First-principles data

According to PBEsol, YAlSi<sub>3</sub> (Imma) has a net magnetic moment of 0.0 μB per atom.
At the r2SCAN level, MgPdSn (P6<sub>3</sub>mc) shows a net magnetic moment of 0.0 μB per atom.
According to PBE, Sn<sub>2</sub>TaS<sub>2</sub> (R3m) has a net magnetic moment of 0.0 μB per atom.
At the HSE06 level, Sr2YSbO6 (Fm-3m) shows a net magnetic moment of 0.0 μB per atom.
At the r2SCAN+rVV10 level, Mg2Al2Se5 (P-3m1) shows a net magnetic moment of 0.0 μB per atom.
According to PBEsol, WBeB (P-6m2) has a net magnetic moment of 0.0 μB per atom.
According to r2SCAN+rVV10, cesium monoxide (Pbcn) has a net magnetic moment of 0.0 μB per atom.
According to r2SCAN+rVV10, indium monosulfide (I4/mmm) has a net magnetic moment of 0.0 μB per atom.
At the PBE level, Ni<sub>2</sub>HfTe<sub>2</sub> (P-3m1) shows a net magnetic moment of 0.0 μB per atom.
At the r2SCAN+rVV10 level, LiInSi2As4 (Pc) shows a net magnetic moment of 0.0 μB per atom.
According to HSE06, Sr<sub>2</sub>Ca (Pnma) has a net magnetic moment of 0.0 μB per atom.
At the r2SCAN level, Na<sub>2</sub>CdZnF<sub>6</sub> (R-3) shows a net magnetic moment of 0.0 μB per atom.
According to r2SCAN+rVV10, BiTe<sub>2</sub>O<sub>5</sub>Cl (P4/mmm) has a net magnetic moment of 0.0 μB per atom.
At the r2SCAN+rVV10 level, SrCaInN (Cmcm) shows a net magnetic moment of 0.0 μB per atom.
At the r2SCAN level, molybdenum tetrasulfide (R-3) shows a net magnetic moment of 0.0 μB per atom.
At the r2SCAN level, ZrHg (P4/mmm) (remark: the magnetic order is undecided) shows a net magnetic moment of 0.0 μB per atom.
At the r2SCAN+rVV10 level, HfCuGeAs (P4/nmm) shows a net magnetic moment of 0.0 μB per atom.
According to r2SCAN, Hg4B6O13 (I-43m) has a net magnetic moment of 0.0 μB per atom.
At the r2SCAN+rVV10 level, La4Zn3Sb8 (P-4m2) shows a net magnetic moment of 0.0 μB per atom.
According to r2SCAN, CsSn(CO<sub>3</sub>)F (P-6m2) has a net magnetic moment of 0.0 μB per atom.
According to r2SCAN+rVV10, Na2CaSbH (P4/mmm) has a net magnetic moment of 0.0 μB per atom.
At the r2SCAN level, CdSn<sub>4</sub>Te<sub>5</sub> (I4/m) shows a net magnetic moment of 0.0 μB per atom.
At the optB86b-vdW level, indium sulfide bromide (R3m) shows a net magnetic moment of 0.0 μB per atom.
According to PBEsol, inverse perovskite strontium lithium hydride (Pm-3m) has a net magnetic moment of 0.0 μB per atom.